At the HSE06 level, Ga2Ir3Zn (110) (#123) (4.3 Å thick) (remark: doubtful: it includes the strain energy of another functional's geometry) shows a surface energy of 2.11 J/m².